At the LDA level, Mn₂PF (R3̄m) (remark: not the ground state; doubtful: it includes the strain energy of another functional's geometry) shows a formation energy of -0.5 eV per atom. According to r2SCAN, Cs₂AuAlI₆ (P4/mmm) has a formation energy of -1.1 eV per atom. At the MACE-MPA-0 (machine-learned potential) level, Ta₂TiSi₆ (C222) shows a formation energy of -0.5 eV per atom. According to PBE+U, Ba₆ZnV₂O₁₂ (C2/m) has a formation energy of -2.8 eV per atom. At the PW91 level, Pb₂CaTa₃O₉ (P4/mmm) (remark: doubtful: it includes the strain energy of another functional's geometry) shows a formation energy of -2.4 eV per atom. According to PBE, RuVNi₂Si₈ (P4/mmm) has a formation energy of -0.2 eV per atom. At the SevenNet-0 (machine-learned potential) level, WHf4C5 (R-3m) shows a formation energy of -0.8 eV per atom. At the PBEsol level, GaAlNSb (Pmm2) shows a formation energy of -0.2 eV per atom.